First-principles data

FeNi6Pd [P-6m2] was studied in r2SCAN, where its field gradient Vzz (Fe) equals 0.12 ×10²¹ V/m² and its field gradient's asymmetry (Fe) equals 0.00.
Ag5AsSe6 [C2/m] was studied in r2SCAN, where its field gradient Vzz (As) equals 1.41 ×10²¹ V/m², its field gradient's asymmetry (As) equals 0.20, its quadrupole coupling size (As) equals 10.6 MHz and its highest NQR line (As) equals 5.35 MHz.
Within r2SCAN, Ti3NbMn [C2/m, #12] is found to have a field gradient Vzz (Nb) of 7.29 ×10²¹ V/m², a field gradient's asymmetry (Nb) of 0.28, a quadrupole coupling size (Nb) of 56.4 MHz and a highest NQR line (Nb) of 9.35 MHz.
β-HgCrO4 was studied in r2SCAN, where its field gradient Vzz (Cr) equals -0.54 ×10²¹ V/m², its field gradient's asymmetry (Cr) equals 0.15, its quadrupole coupling size (Cr) equals 1.95 MHz and its highest NQR line (Cr) equals 0.977 MHz.